Computed values

[PBE] Ga2InN3 in Cm, under biaxial strain of -2% in the (100) plane: electron effective mass = 0.09 m_e
[PBE+D3] Cd2S5SeTe2Zn6 in Cmm2, +2% biaxial strain in (001), no Poisson relaxation: electron effective mass = 0.11 m_e
[r2SCAN] AlGa2InSb4 in P1, P1 ordering, 67% unlike pairs (remark: doubtful: the gap is so narrow that the bands may be inverted): electron effective mass = 0.02 m_e
[r2SCAN] lithium bismuthate in R-3c: electron effective mass = 0.58 m_e
[LDA] S4Se2Sn3 in P3m1: electron effective mass = 0.27 m_e
[LDA] Cl2Se3 in P21/c (remark: doubtful): electron effective mass = 1.02 m_e
[PBEsol] Al2As2BSb in Imm2 (remark: doubtful): electron effective mass = 0.33 m_e
[LDA] MgO7Zn6 in Imm2: electron effective mass = 0.19 m_e
[GLLB-SC] SnO2 in Fd-3m: electron effective mass = 0.33 m_e; vs measured: SnO2 (P42/mnm): electron mass 0.3 m_e (density-of-states)
[PBE] AlIn2O6Sc in R3, under uniaxial strain of -1.5% in the [0001] direction: electron effective mass = 0.32 m_e
[LDA] Ga3In3S2Se4 in Cm: electron effective mass = 0.09 m_e
[PBEsol] HfS3SeSn in P3m1: electron effective mass = 0.42 m_e